Computed values

1. complex of one oxygen vacancy and 2 hydrogen atoms near the interface of Al2SiO5 on GaN(0001), depth 0.8 Å in a-Al2SiO5 from interface 1 with the Ga face (0001) of GaN: TASK (remark: one site in one model; shallow levels aren't counted; the passivant doesn't stay bonded at the defect; its depth differs with its charge) charge state with minimum formation energy at the GaN VBM 4 e, favored charge state under n-type-limit conditions, E_F = E_C of GaN 2 e
2. dissociation step *Hf(NH)I → *HfI + *NH on the (100) facet of HfN terminated by both Hf and N: rev-vdW-DF2 (remark: this method puts whole depositions too far uphill) surface reaction energy ΔE, each adsorbate in its own cell 2.39 eV
3. a-In-Zn-O (cation ratio In:Zn = 2:1), O atom (bonded to 3 In and 1 Zn; 2.61 Å from the defect) at interstitial H (charge -1; as H on metal; nearest metals Zn at 1.7 Å, In at 2.1 Å, In at 2.2 Å, In at 3.0 Å and In at 3.0 Å): LAK on r2SCAN geometries (remark: such values missed their lab check; a learned potential made the glass; usually not the lowest form at this charge) ¹⁷O quadrupole coupling C_Q (eQV_zz/h) -2.90 MHz
4. the reactant complex of the gas-phase oxidative addition CoCl2 + H2O → CoH(OH)Cl2, quartet: r2SCAN-D4//ωB97X-D3(BJ) (remark: not checked against measurements) H − H(separated reactants) at 298 K -73.9 kJ/mol
5. SiO2/Si(001), O atom (bonded to 2 Si at 1.63 to 1.64 Å with an angle of 149°; 1.6 Å from the defect's centre; 0.7 Å into the Si from the interface) at a Si dangling bond (backed by two Si and one O) (charge 0; spin moment 1 μB; 1.3 Å into the Si from the interface) in a stack: PBEsol ΔSCF on HSE06 geometries (remark: atoms' shifts narrowly missed their lab check; one small model of the interface; the mean of any spin-split line) O 1s chemical shift relative to the same atom in the absence of the defect -0.09 eV
6. Si vacancy near the interface of SiO2 on the (1-100) face of 4H-SiC, 4H-SiC, 1.0 Å in from interface 1, bonding 3 C + 1 O: TASK (remark: one site in one model; the defect moves or rebonds away from this site; includes a wider rearrangement of the stack; not converged with the cell's size; the same calculation in HSE06 missed its lab check) effective correlation energy U (negative for negative-U behavior), charge state +2 1.59 eV
7. transition state 1 of the SiF3-NHSiF3 + HF2⁻ reaction in water (Si-N cleavage, silicon nitride cluster model), 3 further explicit waters, etchant at 1 mol/L, associative path; at this point: Si-O forms: ωB97M-V/SMD//B3LYP-D4 Wiberg bond order between the central Si and the leaving N 0.81, IAO charge on the central Si atom 2.09 e, net atomic charge of the leaving N from IAO population analysis -1.26 e, WBI of the forming Si–O bond 0.04
8. RhAl in Pm-3m, no. 221, Pd diffusion by exchange with a vacancy, substitutional on the Al site, paired with an Al vacancy, chemical potentials limited by the elemental phases or spontaneous vacancy formation, competing compounds neglected: RPBE on r2SCAN geometries (remark: the same calculation in r2SCAN missed its lab check; may not be converged with the cell's size; an upper bound; diffusion in real samples may be far faster) Rh-rich activation energy for diffusion via equilibrium vacancies 2.97 eV, Al-rich activation energy for diffusion via equilibrium vacancies 4.56 eV
9. a bilayer of SnSSe (Se-Sn-S from the bottom) on SnSSe (S-Sn-Se from the bottom) sliding from AbC AcB to AbC BaC stacking, sites lettered from the bottom, anions in capitals: optB86b-vdW (remark: not checked against measurements; sensitive to the choice of valence shells) shear domain-wall energy per unit length in the FK model 0.759 eV/nm, tensile-type domain boundary energy (Frenkel-Kontorova) 1.234 eV/nm, Frenkel–Kontorova soliton width for a tensile wall 5.36 nm
10. Ge on Si's site near the interface of SiO2 on Si3N4, 0.9 Å into the amorphous SiO2 from interface 2, at a site bonded to 1 N + 3 O, Fermi level at the VBM of amorphous Si3N4, against Ge and Si: HISS (remark: one site in one model; not checked against measurements) E_form(q = 0) 3.51 eV, E_form(q = -1) 7.47 eV, E_form(q = -2) 11.16 eV
11. ZnF2(110), ligand transfer F* + AlCl(CH3)2 → Cl* + AlF(CH3)2, which hands Cl to a top Zn atom (originally bonded to 5 F; already with 1 Cl in place of as many F), 1.65 nm² cell: HSE06-D3(BJ)//r2SCAN+rVV10 (remark: r2SCAN+rVV10 missed its lab check on barriers; a higher saddle may lie on the way; a lower path may exist; other bonds change too; the product has a lower form) E_a,overall (largest rise from any state to a later one, incl. desorption) 2.40 eV
12. amorphous HfO2 with 6.7 F per nm², Br atom (bonded to Hf of the surface) of reacted HBr (split into Br (on Hf) and H (on O)), coverage 0.84 per nm²: PBEsol ΔSCF on r2SCAN+rVV10 geometries (remark: not checked against measurements; one small patch, and a learned potential made the glass; the surface is metastable, as it has a lower form; other products may be lower) E_B(Br 3d5/2) − E_B(Br 3d5/2, Br bonded to H in HBr gas) -3.72 eV
13. baddeleyite (ZrO2), Cr_Zr, charge +1, spin 1/2, about C1 symmetry, nucleus: O with 1 Cr at 2.03 Å and 3 Zr at 2.18 to 2.55 Å, 2.03 Å from the atom with the most spin: r2SCAN on HSE06 geometries ¹⁷O quadrupole coupling constant -3.44 MHz, spin density integrated over the atom's Voronoi cell 0.001 electrons
14. (0001)-oriented β-Si3N4 with 6.0 NH2 and 6.0 NH surface species per nm², band of the Si-N stretch of NH2 bonded to Si (mixed with the motion of the slab's own bonds; rock of NH2 bonded to Si; 7 modes per cell) at the reacting site after the step N-MoF5* + N2H4 → N-MoF4(NHNH2)* + HF (earlier: MoF6 binds at N-H and loses F as HF; one surface proton had also moved), in-plane cell area of 1.5 nm²: r2SCAN+rVV10 (remark: such values missed their lab check in r2SCAN+rVV10; the product may have lower forms) lowest harmonic frequency in the band 841 cm-1, harmonic frequency ω of the band's highest-frequency mode 913 cm-1, ω_harm for an E-field along the surface normal 892 cm-1, ν̃_harm for in-plane polarised light 874 cm-1
15. α-Al2O3(0001) (hydroxylated, bridging OH: 15.3 nm⁻²), band of the skeletal bend at C bonded to O and Ru (mixed with the skeletal bend at Ru bonded to six C and O; the highest in wavenumber of 3 such; one mode per cell) at the reacting site after the step Ru(dmbd)(CO)3 → Ru(dmbd)(CO)2* + CO (dmbd = 2,3-dimethylbutadiene), in-plane cell area of 1.4 nm²: GGA-PBEsol (remark: such values missed their lab check in r2SCAN+rVV10; the product may have lower forms) ν̃_harm 591 cm-1
16. 4H-SiC(000-1) with a monolayer of H (one on each outermost C atom), etch step (*Si)CH3 + H(g) → *Si• + CH4(g) (H• breaking the last C-Si back bond, from the C side; once the site has reacted with 2 H2), simulation cell of 0.98 nm²: RPBE//r2SCAN+rVV10 (remark: not checked against measurements; on the hexagonally stacked one of this polytype's two terraces) E_ads = E(surface + reactant) − E(surface) − E(reactant) 0.06 eV